{"compound": "monoclinic Ni₂In₅ intermetallic", "space_group": "C2/m", "method": "DFT-HSE06", "theoretical bandgap energy [eV]": 0.00}